Computed values

[DD-RSH-CAM] alpha-As₂Te₃ [C2/m], Kᵢ defect (remark: this charge state isn't settled): closest potassium–arsenic distance, charge state +1 = 2.93 angstrom
[DFT-HSE06] luzonite Ga₃AlAs₄ [P4̄3m], K_Al defect, chemically ordered alloy: closest potassium–arsenic distance, charge state +1 = 2.93 angstrom, off-center displacement of K (charge state +1) = 1.18 angstrom, closest potassium–arsenic distance, charge state 0 = 2.84 angstrom, off-center displacement of K (charge state 0) = 0.95 angstrom, closest potassium–arsenic distance, charge state -1 = 2.78 angstrom, off-center displacement of K (charge state -1) = 0.80 angstrom
[r²SCAN+rVV10] Al₄Sb₃As [P4̄3m], K_Al defect, chemically ordered alloy: closest potassium–arsenic distance, charge state +1 = 3.07 angstrom, off-center displacement of K (charge state +1) = 1.20 angstrom, closest potassium–arsenic distance, charge state -1 = 2.93 angstrom, off-center displacement of K (charge state -1) = 1.06 angstrom, closest potassium–arsenic distance, charge state -2 = 2.93 angstrom, off-center displacement of K (charge state -2) = 0.91 angstrom